With r2SCAN+rVV10, we obtain for the Mössbauer signal from 119Sn nuclei in tetragonal Ba2IrSnN (No. 123) a Sn IS vs. CaSnO3 or SnO2 of 2.35 mm/s, a tin quadrupole splitting Δ of -1.40 mm/s, a principal component of the electric field gradient at the tin site of 16.9 ×10²¹ V/m² and a Sn quadrupolar asymmetry parameter ηQ of 0.00.

With r2SCAN shifted to the HSE06 gap, we obtain for rhombohedral Cs2Ca(CO3)2 (No. 166) a photon energy at which the direct absorption coefficient reaches 1 μm⁻¹ of 7.15 eV, a computed blueshift of the absorption onset from the bandgap of 0.91 eV, a photon energy at which the direct absorption coefficient reaches 10 μm⁻¹ of 7.93 eV, a 589 nm absorption coefficient due to k-conserving transitions of 0.00 per μm and an ideal solar cell efficiency for a 0.5 μm thick absorber with direct absorption only of 0.0 %.